Relaxed structures from a DFT study of the gas-phase abstraction Ta(CH3O)5 + H → Ta(CH3O)4(HCHO) + H2

They can include metastable forms and fragments. Learned potentials proposed many of the starting structures.

The reactants' complex (5 C, 16 H, 5 O and 1 Ta atoms, doublet), relaxed in ωB97X-D3(BJ):
27
pbc="F F F"
Ta 0.185 0.082 0.051
C -2.257 1.927 -0.21
H -1.893 2.389 0.724
H -3.236 1.456 -0.016
H -2.397 2.719 -0.966
O -1.346 0.969 -0.694
C 2.861 0.729 -1.324
H 3.83 0.394 -0.916
H 2.536 0.023 -2.107
H 2.996 1.728 -1.771
O 1.909 0.796 -0.287
C -0.538 0.886 3.017
H 0.118 1.445 3.706
H -0.556 -0.176 3.322
H -1.561 1.295 3.105
O -0.068 1.002 1.706
C 0.076 -2.917 0.737
H 0.802 -3.423 1.395
H -0.914 -3.379 0.894
H 0.38 -3.073 -0.312
O 0.024 -1.547 1.055
C -0.625 -1.396 -2.599
H -1.035 -2.394 -2.359
H -1.468 -0.695 -2.736
H -0.068 -1.474 -3.549
O 0.218 -0.944 -1.579
H 2.028 3.58 1.715
